Calculated properties

When a Pca2_1 HfO2(001) ferroelectric capacitor with RuAl(110) top and bottom electrodes in short circuit (8 cation planes thick, CsCl-type RuAl strained to fit the film, abrupt single-domain model, polarization counted from cubic fluorite, at the interface that the polarization points toward) is calculated with r²SCAN+rVV10 (remark: not checked against measurements), the areal density of contacts from the film's Hf to the electrode's Ru is 16.6 per nm², the shortest length of contacts from the film's Hf to the electrode's Ru is 2.63 Å, the mean length of contacts from the film's Hf to the electrode's Ru is 3.09 Å, the areal density of contacts from the film's Hf to the electrode's Al is 14.0 per nm², the shortest length of contacts from the film's Hf to the electrode's Al is 2.82 Å and the mean length of contacts from the film's Hf to the electrode's Al is 3.11 Å. When a shorted capacitor of polar (Pca21) Hf0.5Zr0.5O2 (111) between Ru(0001) electrodes (6 cation planes thick, ordered alloy, hcp Ru strained to fit the film, abrupt single-domain model, polarization counted from cubic fluorite, with Nb in place of all the outermost cations and 1/2 O added for each outermost cation at its top interface, polarized toward the top interface, at the interface that the polarization points away from) is calculated with r²SCAN+rVV10 (remark: not checked against measurements; the film became distorted at an interface), the areal density of contacts from the film's Hf to the electrode's Ru is 15.5 per nm², the shortest length of contacts from the film's Hf to the electrode's Ru is 3.00 Å and the mean length of contacts from the film's Hf to the electrode's Ru is 3.43 Å.